DFT results

formula; space group; system; theory; remark; result
MgGeP2; I-42d; Rh substituting for Ge, 1 in 8; PBEsol+SOC; -; "net spin magnetisation per cell 0.976 Bohr magnetons; largest atomic spin magnetic moment 0.259 Bohr magnetons; largest absolute orbital contribution to an atom's magnetic moment 0.008 Bohr magnetons"
Ba3NiO4; R-3c; Ta substituting for Ni, 1 in 4; PBEsol+U; -; "net spin magnetisation per cell 5 Bohr magnetons; largest atomic spin magnetic moment 1.524 Bohr magnetons"
triclinic sodium orthotitanate (Na4TiO4); No. 2; neutral Na vacancy (site 2 of 4), 36 atoms/cell; WC; -; "net spin magnetisation per cell 1 Bohr magnetons; largest atomic spin magnetic moment 0.302 Bohr magnetons"
wolframite-type ScNbO4; P2/c; Er substituting for Nb, 1 in 4; DD-RSH-CAM; -; "net spin magnetisation per cell 5 Bohr magnetons; largest atomic spin magnetic moment 3.915 Bohr magnetons"
cubic magnesium orthogermanate (Mg2GeO4); No. 227; Pt incorporated on the Ge sublattice, substituted fraction x = 1/8; MS-B86bl; -; "net spin magnetisation per cell 2 Bohr magnetons; largest atomic spin magnetic moment 1.063 Bohr magnetons"
monoclinic La2MoO6; No. 14; vanadium incorporated on the Mo sublattice, substituted fraction x = 1/4; r²SCAN+rVV10; -; "net spin magnetisation per cell 1 Bohr magnetons; largest atomic spin magnetic moment 0.282 Bohr magnetons"
perovskite potassium trifluoronickelate; No. 221; Tl incorporated on the K sublattice, substituted fraction x = 1/6; LDA; -; "net spin magnetisation per cell 0.000 Bohr magnetons; largest atomic spin magnetic moment 1.427 Bohr magnetons"
rhombohedral trirhenium nonachloride (ReCl3); No. 166; S incorporated on the Cl sublattice (site 3 of 3), substituted fraction x = 1/18; r²SCAN+rVV10; -; "net spin magnetisation per cell 1 Bohr magnetons; largest atomic spin magnetic moment 0.351 Bohr magnetons"
La3CuSnSe7; P63; Bi substituting for Se (site 1 of 3), 1 in 14; PBEsol+U; -; "net spin magnetisation per cell 1 Bohr magnetons; largest atomic spin magnetic moment 0.241 Bohr magnetons"
triclinic H2Pb3O3I2; No. 2; neutral I vacancy (1-fold site), 40 atoms/cell; PBEsol; doubtful: the moment doesn't fit the electron count, so bands are partly filled on this k-mesh; "net spin magnetisation per cell 0.872 Bohr magnetons; largest atomic spin magnetic moment 0.082 Bohr magnetons"
β-selenious anhydride; -; As incorporated on the Se sublattice (site 1 of 2), substituted fraction x = 1/8; optB88-vdW; -; "net spin magnetisation per cell 1 Bohr magnetons; largest atomic spin magnetic moment 0.221 Bohr magnetons"
cubic FeZrF6; -; neutral Zr vacancy, 32 atoms/cell; r²SCAN+rVV10; doubtful: the smearing may have much effect on the result; "net spin magnetisation per cell 19.42 Bohr magnetons; largest atomic spin magnetic moment 4.080 Bohr magnetons"
La3O4At; P4/mmm; Ba substituting for La (4-fold site), 1 in 12; PBEsol; -; "net spin magnetisation per cell 0.999 Bohr magnetons; largest atomic spin magnetic moment 0.109 Bohr magnetons"
chalcopyrite CuGaS2; I-42d; C substituting for S, 1 in 16; r2SCAN; -; "net spin magnetisation per cell 0.049 Bohr magnetons; largest atomic spin magnetic moment 0.024 Bohr magnetons"
orthorhombic MgLaNO; No. 26; neutral N vacancy, 32 atoms/cell; PBEsol; -; "net spin magnetisation per cell 1 Bohr magnetons; largest atomic spin magnetic moment 0.036 Bohr magnetons"
tetragonal K2TlFeO4; No. 82; Pb incorporated on the Fe sublattice, substituted fraction x = 1/4; PBEsol; not the ground state; "net spin magnetisation per cell 14 Bohr magnetons; largest atomic spin magnetic moment 3.683 Bohr magnetons"
rhombohedral Pb3CdSe3Te; No. 160; neutral Pb-on-Te antisite defect, 32 atoms/cell; TPSS; doubtful: the moment doesn't fit the electron count, so bands are partly filled on this k-mesh; "net spin magnetisation per cell 1.552 Bohr magnetons; largest atomic spin magnetic moment 0.285 Bohr magnetons"
RbLaTl2Br6; R3; Se substituting for Br (2-fold site), 8.33% Se; SCAN+rVV10; -; "net spin magnetisation per cell 1.001 Bohr magnetons; largest atomic spin magnetic moment 0.363 Bohr magnetons"
InGa2Al2N5; Imm2; neutral Ga vacancy, 30-atom cell; PBEsol; -; "net spin magnetisation per cell 3 Bohr magnetons; largest atomic spin magnetic moment 0.521 Bohr magnetons"
β-B3Si; -; Fe incorporated on the Si sublattice (site 1 of 2), substituted fraction x = 1/8; B1WC; -; "net spin magnetisation per cell 2 Bohr magnetons; largest atomic spin magnetic moment 2.611 Bohr magnetons"
CaMg2MnSe4; Fmmm; As substituting for Se (next to 1 Ca, 4 Mg and 1 Mn), 1 in 16; PBEsol; -; "net spin magnetisation per cell 1 Bohr magnetons; largest atomic spin magnetic moment 4.235 Bohr magnetons"
orthorhombic magnesium monoxide (MgO); No. 72; N incorporated on the O sublattice (site 1 of 3), substituted fraction x = 1/24; TASK; -; "net spin magnetisation per cell 0.990 Bohr magnetons; largest atomic spin magnetic moment 0.577 Bohr magnetons"
RbSO4F; P-1; P substituting for S, 25% P; r2SCAN; -; "net spin magnetisation per cell 1 Bohr magnetons; largest atomic spin magnetic moment 0.365 Bohr magnetons"
triclinic In4NP2As; No. 1; Pb incorporated on the In sublattice (site 3 of 4), substituted fraction x = 1/16; AM05; doubtful: the moment doesn't fit the electron count, so bands are partly filled on this k-mesh; "net spin magnetisation per cell 0.567 Bohr magnetons; largest atomic spin magnetic moment 0.080 Bohr magnetons"
orthorhombic CrAsSe; No. 29; neutral Cr vacancy, 24 atoms/cell; PBEsol; -; "net spin magnetisation per cell 18 Bohr magnetons; largest atomic spin magnetic moment 2.860 Bohr magnetons"
rhombohedral In2GaN3; No. 146; neutral Ga vacancy (site 2 of 2), 24 atoms/cell; r2SCAN; -; "net spin magnetisation per cell 2.966 Bohr magnetons; largest atomic spin magnetic moment 0.675 Bohr magnetons"
chalcopyrite cadmium germanium diphosphide; No. 122; Ni incorporated on the Ge sublattice, substituted fraction x = 1/8; LDA+U; -; "net spin magnetisation per cell 2 Bohr magnetons; largest atomic spin magnetic moment 0.787 Bohr magnetons"
monoclinic barium tungsten oxide (BaWO4); No. 15; Ge incorporated on the W sublattice, substituted fraction x = 1/4; r2SCAN; -; "net spin magnetisation per cell 2 Bohr magnetons; largest atomic spin magnetic moment 0.589 Bohr magnetons"
andalusite (Al2SiO5); -; In incorporated on the Si sublattice, substituted fraction x = 1/4; TASK; -; "net spin magnetisation per cell 0.999 Bohr magnetons; largest atomic spin magnetic moment 0.488 Bohr magnetons"
wurtzite AlN; P63mc; Pd substituting for Al, 1 in 36; PBEsol; -; "net spin magnetisation per cell 3 Bohr magnetons; largest atomic spin magnetic moment 1.090 Bohr magnetons"
tetragonal lithium aluminum diselenide (LiAlSe2); No. 122; neutral Al vacancy, 32 atoms/cell; r2SCAN; -; "net spin magnetisation per cell 1 Bohr magnetons; largest atomic spin magnetic moment 0.418 Bohr magnetons"
cubic NaReF6; No. 225; W incorporated on the Re sublattice, substituted fraction x = 1/4; r2SCAN; doubtful; net spin magnetisation per cell 7 Bohr magnetons